First-principles data

Task: estimate the transition-state theory on rev-vdW-DF2//r²SCAN+rVV10 result for the reaction SiH3(NSi2H6) → SiH3* + NSi2H6* at a full inhibitor layer of butanethiol (bound by BuSH → C4H9S* + ½ H2; 5.6 per nm²) on clean TiN(100) (A = 1.78 nm², P = 10 Pa) (remark: not checked against measurements; from a constrained structure, not a true saddle; the inhibitors move aside, over an unknown barrier; the reference layer relaxed to a lower form; with estimated vibrations).
Answer: log10 of the rate constant of the reaction from the adsorbed state in s⁻¹ (250 °C) -37.6

Task: estimate the rev-vdW-DF2//r²SCAN+rVV10 result for the reaction O-[C8H11O2Si]* + MoCl5 → O-MoCl4* + [C8H11O2Si]Cl at a full inhibitor layer of trimethoxy(phenyl)silane (bound by SiPh(OMe)3 + H* → SiC8H11O2* + CH4O; 1.8 per nm²) on amorphous Al2O3 surface bearing 7.2 OH groups per nm² (surface cell area 1.11 nm²) (remark: not checked against measurements; an unconfirmed saddle; one patch of a glass that a learned potential made; the slab has a lower form).
Answer: transition-state energy (relative to the separated reactants) 0.15 eV and activation barrier (from the adsorbed state) 0.93 eV

Q: What does transition-state theory on r²SCAN+rVV10 give for the reaction Ru(EtCp)2 → C14H17Ru* + H* (by C-H scission; Ru(EtCp)2 = bis(ethylcyclopentadienyl)ruthenium) at a full inhibitor layer of 1-octanethiol (bound by OctSH → C8H17S* + ½ H2; 5.7 per nm²) on clean Ru(0001) surface (A = 1.57 nm², P = 10 Pa) (remark: not checked against measurements; from a constrained structure, not a true saddle; the inhibitors move aside, over an unknown barrier; with estimated vibrations)?
A: The log10 of the prefactor of the reaction from the adsorbed state in s⁻¹ (250 °C) is 12.8 and the log10 of the rate constant of the reaction from the adsorbed state in s⁻¹ (250 °C) is -66.2.

Task: estimate the r²SCAN+rVV10 result for the reaction SiH3(NiPr2) → SiH2(NiPr2)* + H* (SiH3(NiPr2) = (diisopropylamino)silane) at a full inhibitor layer of butanethiol (bound by BuSH → C4H9S* + ½ H2; 6.1 per nm²) on bare W(110) (1.48 nm² cell) (remark: not checked against measurements; from a constrained structure, not a true saddle).
Answer: transition-state energy (relative to the separated reactants) 5.30 eV and activation barrier (from the adsorbed state) 5.67 eV

Task: estimate the transition-state theory on rev-vdW-DF2//r²SCAN+rVV10 result for the reaction C4H9S* → C4H9* + S* at a full inhibitor layer of butanethiol (bound by BuSH → C4H9S* + ½ H2; 5.6 per nm²) on clean Cu(110) surface (surface cell area 1.08 nm²) (remark: r2SCAN+rVV10 missed its lab check on layers' densities and losses; other bonds change too; with estimated vibrations).
Answer: Arrhenius activation energy of the forward reaction (250 °C) 1.11 eV, log10 of the rate constant of the forward reaction in s⁻¹ (250 °C) 2.8 and log10 of the forward rate per site in s⁻¹, ignoring the reverse reaction (250 °C) 2.8

Task: estimate the r²SCAN+rVV10 result for the reaction O-H* + RuO4 → O-RuO3(OH)* on surface-hydroxylated (-111)-oriented monoclinic HfO2 carrying 2.3 terminally bound and 2.3 bridged OH per nm² (surface cell area 1.31 nm²) (remark: this method missed its lab check on barriers; a lower path may exist; the reference surface relaxed to a lower form; the surface rearranged as it relaxed).
Answer: transition-state energy (relative to the separated reactants) -0.30 eV

Q: What does transition-state theory on HSE06-D3(BJ)//r²SCAN+rVV10 give for bis(ethylcyclopentadienyl)ruthenium adsorbed on β-Si3N4(0001) terminated with 6.0 Cl/nm² and 6.0 NH/nm² (A = 1.50 nm², P = 10 Pa) (remark: not checked against measurements)?
A: The log10 of the equilibrium fractional coverage by the intact molecule, ignoring reactions (250 °C) is -7.5.

Q: What does transition-state theory on optB88-vdW//r²SCAN+rVV10 give for the reaction MoH2(C5H5)* + H2 → MoH3* + CpH on methylated amorphous SiO2 (a model of SiOCH), with 2.8 Si-CH3 and 1.4 OH per nm², carrying the product of O-H* + MoCp2H2 → O-MoH2(C5H5)* + CpH (A = 1.45 nm², P = 10 Pa) (remark: not checked against measurements; a higher saddle may lie on the way; an unconfirmed saddle; one patch of a glass that a learned potential made; the slab may have a lower form)?
A: The log10 of the net rate per site in s⁻¹, ignoring competing reactions (150 °C) is -30.2, the log10 of the net rate per site in s⁻¹, ignoring competing reactions (250 °C) is -22.8, the log10 of the net rate per site in s⁻¹, ignoring competing reactions (350 °C) is -17.9 and the log10 of the net rate per site in s⁻¹, ignoring competing reactions (450 °C) is -14.3.

Q: What does HSE06-D3(BJ)//r²SCAN+rVV10 give for tricarbonyl(trimethylenemethane)ruthenium adsorbed on a full inhibitor layer of butanethiol (bound by BuSH + OH* → C4H9S* + H2O; 5.8 per nm²) on hexagonal-phase La2O3(0001) hydroxylated to 10.0 OH groups/nm² (surface cell area 1.20 nm²) (remark: not checked against measurements; the slab has a lower form; the surface has many forms, and lower ones may exist)?
A: The molecular adsorption energy (negative if bound) is -0.32 eV.

Task: estimate the r²SCAN+rVV10 result for the reaction Ru(PhEt)* + H2 → RuH(PhEt·H)* on amorphous MoO3 with 4.1 OH per nm² (a model of molybdenum's native oxide), carrying the product of Ru(PhEt)(Et-chd) → Ru(PhEt)* + Et-chd (surface cell area 1.46 nm²) (remark: not checked against measurements; a lower path may exist; an approximate top, which may be no true saddle; one patch of a glass that a learned potential made; the precursor's own reaction is doubtful).
Answer: transition-state energy (relative to the separated reactants) 1.02 eV